We ran PBEsol on a (100)-oriented orthorhombic ordered Ga0.8Al0.2P surface in Imm2 (5.8 Å thin film) (remark: doubtful: it includes the strain energy of another functional's geometry) and found that its surface energy σ is 0.96 J/m².
We ran PET-OMat-S (machine-learned potential) on a (001)-oriented monoclinic BiGaRu2 surface in P2_1 (10.1 Å thin film) and found that its surface energy σ is 0.67 J/m².
When a (110)-oriented beta-cobalt aluminide surface (18.1 Å thin film) is calculated with PBE+D2 (remark: doubtful: it includes the strain energy of another functional's geometry), the surface energy σ is 2.76 J/m².
When a (010)-oriented monoclinic Ni3Te2 surface in P2_1/m (7.6 Å thin film) is calculated with PBE, the surface energy σ is 0.76 J/m².
We ran rVV10 on a (11-20)-oriented rhombohedral ordered Al0.5In0.5N surface in R-3m (9.2 Å thin film) (remark: doubtful: it includes the strain energy of another functional's geometry) and found that its surface energy σ is 1.79 J/m².
When a (010)-oriented orthorhombic VGeSn surface in Fdd2 (6.7 Å thin film) is calculated with r2SCAN (remark: doubtful: it includes the strain energy of another functional's geometry), the surface energy σ is 0.92 J/m².
We ran MACE-MPA-0+D3(BJ) (machine-learned potential) on a (110)-oriented full-Heusler AlFe2Nb surface (10.5 Å thin film) and found that its surface energy σ is 2.68 J/m².
We ran PBEsol on a (110)-oriented tetragonal TaHfC2 surface in P4/mmm (6.8 Å thin film) and found that its surface energy σ is 1.78 J/m².
When a (010)-oriented orthorhombic MoIrO5 surface in Amm2 (5.9 Å thin film) is calculated with PBE, the surface energy σ is 0.71 J/m².
We ran MACE-MPA-0 (machine-learned potential) on the (100) surface plane of orthorhombic titanium orthosilicate (TiSiO4) in Pmn2_1 (4.2 Å thin film) and found that its surface energy σ is 1.61 J/m².
When the (001) surface plane of cubic sodium hexafluoroarsenate (NaAsF6) in Fm-3m (8.1 Å thin film) is calculated with PBEsol+D3, the surface energy σ is 0.16 J/m².
We ran rigid-ion Morse (force field) on a (11-20)-oriented wurtzite magnesium oxide surface (6.6 Å thin film) and found that its surface energy σ is 1.28 J/m². In experiments on MgO (Fm-3m), the mean surface energy is 1 J/m² (298 K).
When the (110) surface of Ba2S3 in I41md (6.2 Å film) is calculated with optB88-vdW (remark: doubtful: it includes the strain energy of another functional's geometry), the surface energy σ is 0.68 J/m².
We ran PBEsol on a (11-20)-oriented hexagonal close-packed yttrium surface (10.8 Å thin film) and found that its surface energy σ is 1.11 J/m².
When a (001)-oriented orthorhombic FeCo surface in Imma (15.9 Å thin film) is calculated with MEAM (force field), the surface energy σ is 2.46 J/m².
We ran PBE on a (11-20)-oriented trigonal HgCd2S2Se surface in P3m1 (4.3 Å thin film) and found that its surface energy σ is 0.19 J/m².
When a (11-20)-oriented rhombohedral ordered In0.5Al0.5Bi surface in R-3m (6.4 Å thin film) is calculated with LDA (remark: doubtful: it includes the strain energy of another functional's geometry), the surface energy σ is 0.59 J/m².
We ran PET-OMAD-S (machine-learned potential) on a (11-20)-oriented hexagonal hafnium diboride surface (7.8 Å thin film) and found that its surface energy σ is 3.43 J/m².
We ran PET-OMAD-S (machine-learned potential) on a (11-20)-oriented hexagonal VGaC2 surface in P6_3mc (8.3 Å thin film) and found that its surface energy σ is 1.97 J/m².
We ran r2SCAN on a (100)-oriented orthorhombic ordered In0.5Al0.5P surface in Pmn2_1 (8.0 Å thin film) and found that its surface energy σ is 0.74 J/m².
We ran rigid-ion Morse (force field) on a (0001)-oriented hexagonal germanium dioxide surface (9.5 Å thin film) and found that its surface energy σ is 1.22 J/m².
When a (11-20)-oriented trigonal Al2Ga2N3P surface in P3m1 (6.6 Å thin film) is calculated with PBE, the surface energy σ is 0.80 J/m².
We ran PET-MAD-S 1.6 (machine-learned potential) on a (10-10)-oriented rhombohedral ordered Ga0.5Al0.5 surface in R-3m (10.1 Å thin film) and found that its surface energy σ is 0.71 J/m².
When a (10-10)-oriented hcp nickel surface (10.8 Å thin film) is calculated with EAM (force field), the surface energy σ is 1.86 J/m². Experiment gives Ni (Fm-3m) a mean surface energy of 2.28 J/m² (crystal-vapor).
We ran PET-OMat-S (machine-learned potential) on a (11-20)-oriented trigonal GeSi2C2Sn surface in P3m1 (6.9 Å thin film) and found that its surface energy σ is 0.86 J/m².
We ran PET-OMat-S (machine-learned potential) on a (010)-oriented monoclinic Cd3MgS2Se2 surface in Cm (10.5 Å thin film) and found that its surface energy σ is 0.33 J/m².
When a (110)-oriented zinc-blende hafnium carbide surface in F-43m (14.1 Å thin film) is calculated with PBEsol, the surface energy σ is 2.14 J/m². Measurements on HfC (phase not stated) find a mean surface energy of 1.825 J/m² (1773 K, multiphase equilibrium).
When a (001)-oriented orthorhombic strontium zirconate surface in Pnma (11.5 Å thin film) is calculated with PBE (remark: doubtful: it includes the strain energy of another functional's geometry), the surface energy σ is 1.17 J/m².
When the (11-20) surface of YCuTe2 in P3m1 (6.4 Å film) is calculated with PBEsol, the surface energy σ is 0.60 J/m².
We ran PBE on a (110)-oriented cubic cadmium telluride surface (11.7 Å thin film) and found that its surface energy σ is 0.21 J/m².
When a (100)-oriented monoclinic ordered CoGe0.5Si0.5 surface in P2_1 (9.1 Å thin film) is calculated with PW91 (remark: doubtful: it includes the strain energy of another functional's geometry), the surface energy σ is 1.46 J/m².
When a (010)-oriented monoclinic ordered GeS0.2Te0.8 surface in Cm (4.1 Å thin film) is calculated with PBE (remark: doubtful: it includes the strain energy of another functional's geometry), the surface energy σ is 0.12 J/m².